Computed values

[r2SCAN+rVV10 shifted to the HSE06 gap] C₁₂H₁₆Cl₂CuN₄O₈ [P-1]: onset of direct absorption at 1 per μm = 5.22 eV, computed onset above band gap = 1.17 eV, onset of direct absorption at 10 per μm = 6.13 eV, direct absorption at 589 nm = 0.00 per μm, efficiency of an ideal solar cell 0.5 μm thick by direct absorption = 0.0 %
[r2SCAN+U] Co₂F₅ [P-1]: magnetisation = 0.14 T
[HSE06] Li3RuH7 [P42/mnm]: computed band gap = 3.83 eV
[r²SCAN] Sr₂Pt₄Ga₃As [P-4m2]: colour CIELAB (L*) = 83, colour CIELAB (a*) = 0.00, colour CIELAB (b*) = 11, colour CIELAB (C*) = 11
[r²SCAN] CaHf2Pt2 [I4/mmm]: bulk modulus = 118 GPa
[HSE06] Cs₆ICl₅ [C2/m]: computed band gap = 5.42 eV
[r²SCAN] BaZn₂SnSi [I4mm]: reflectance (450 nm) = 58 %, reflectance (550 nm) = 52 %, reflectance (633 nm) = 52 %, reflectance (650 nm) = 52 %
[r2SCAN+rVV10] Cs₂Pb₂S₃ [P2₁/c]: hole mass (at 9° from a) = 0.39 m_e, hole mass (at 9° from the normal to the ab plane) = 0.86 m_e, hole mass (along b) = 0.91 m_e
[r²SCAN] Y₃NiSn₃ [C2/m]: electrons per atom (filled shells, Sn 5p) = 3.0, band centre from the Fermi level (filled shells, Sn 5p) = -2.52 eV
[r²SCAN] TmAl [Pbcm]: permittivity at 633 nm (ε1) = -4.0, permittivity at 633 nm (ε2) = 20
[r2SCAN+rVV10 shifted to the HSE06 gap] demicheleite-(Cl) (bismuth sulfochloride) [Pnma]: refractive index at 589 nm (along a) = 2.73, refractive index at 589 nm (along b) = 3.00, refractive index at 589 nm (along c) = 2.93
[r²SCAN] Sc₄AuC₂P [P-6m2]: nearest neighbours (Sc–C) = 2.26 Å, nearest neighbours (Sc–P) = 2.64 Å, nearest neighbours (Sc–Au) = 2.94 Å
[r²SCAN] YScIrPd [F-43m]: states at the Fermi level per eV per atom of its element (Y 4d) = 0.43, states at the Fermi level per eV per atom of its element (Sc 3d) = 0.44, states at the Fermi level per eV per atom of its element (Ir 5d) = 0.25, states at the Fermi level per eV per atom of its element (Pd 4d) = 0.20
[r²SCAN] HfZrRhCu [Amm2]: states at Fermi level with spin-orbit coupling = 0.80 per eV per atom, cohesive energy with spin-orbit coupling = 5.71 eV/atom
[r2SCAN+U+rVV10] SrCoI4 [I41/amd]: mean Bader basin volume (Sr) = 20.5 Å³, mean Bader basin volume (Co) = 15.5 Å³, mean Bader basin volume (I) = 52.4 Å³
[r²SCAN] Mg₂MoRh₅B₂ [P4/mbm]: quadrupole coupling size (Mo) = 5.45 MHz, highest NQR line (Mo) = 1.64 MHz, field gradient Vzz (B) = 0.18 ×10²¹ V/m², field gradient's asymmetry (B) = 0.45, quadrupole coupling size (B) = 0.180 MHz, highest NQR line (B) = 0.093 MHz